{"formula": "popovite (Cu₅O₁₀As₂)", "xc": "Boltzmann equation in r²SCAN+U", "share of the lattice thermal conductivity that is tunnelling between modes at 300 K by the Boltzmann equation in r2SCAN+U [%]": 18.00, "mean width of the phonons, as a share of their frequency, at 300 K by the Boltzmann equation in r2SCAN+U [%]": 4.00}
{"formula": "HfO2", "sg": "P42/nmc", "xc": "DFT (r2SCAN)", "formation energy [eV/atom]": -3.75, "experiment": "HfO2 (phase not stated): formation enthalpy -271 kcal/mol (298 K)"}
{"formula": "Sc3SiS2", "sg": "Immm", "xc": "linear response in r²SCAN", "electron-phonon coupling λ": 0.23}
{"formula": "SnCuF₆", "sg": "P1̄, no. 2", "xc": "r²SCAN+U", "bulk modulus [GPa]": 28}
{"formula": "Zn₂GeSiP₄", "sg": "I4̄, no. 82", "case": "carriers: electrons", "xc": "hybrid DFT (HSE06)", "electron mass in HSE06, in the lightest direction [mₑ]": 0.38, "electron mass in HSE06, in the heaviest direction [mₑ]": 0.90, "assured density-of-states mass of the electrons in HSE06 [mₑ]": 0.69, "complexity factor of the electrons in HSE06": 1.2, "assured complexity factor of the electrons in HSE06": 1.2, "least vertical distance from the electrons' band to the next, near its edge, in HSE06 [eV]": 0.27}
{"formula": "MoV₃O₆", "sg": "R3, no. 146", "xc": "r²SCAN+U, with HSE06's ε∞", "largest coupling of a longitudinal thickness vibration [%]": 0.7, "largest longitudinal piezoelectric voltage coefficient [mV m/N]": 15.4, "largest harvesting figure e31,f²/ε [GPa]": 10.7, "largest coupling of a shear thickness vibration [%]": 3.9}
{"formula": "HfVO4", "sg": "C2/m", "xc": "r²SCAN+U", "free path beyond which half of the heat is carried at 300 K by the Boltzmann equation in r2SCAN+U [nm]": 55.6, "share of the heat-carrying phonons' scattering that is by four-phonon collisions at 300 K by the Boltzmann equation in r2SCAN+U [%]": 7.9}
{"formula": "wolframite-type TaScO₄", "xc": "hybrid DFT (HSE06)", "static dielectric constant": 21.1}
{"formula": "fcc Sn", "xc": "DFT (PBEsol)", "density [g/cm³]": 7.44, "energy above competing phases [meV/atom]": 26, "states at Fermi level [per eV per atom]": 0.53, "experiment": "Sn (white (β), I41/amd): density 7.28 g/cm³ (298 K)"}
{"formula": "α-Cr₂Ti", "xc": "r²SCAN+rVV10", "formation energy [eV/atom]": 0.07}
{"formula": "Ga₆Fe₆Y", "sg": "Immm, no. 71", "xc": "DFT (r2SCAN)", "bulk modulus [GPa]": 124}
{"formula": "Pd2In3", "sg": "P-3m1", "xc": "DFT (r2SCAN)", "computed band gap [eV]": 0.00}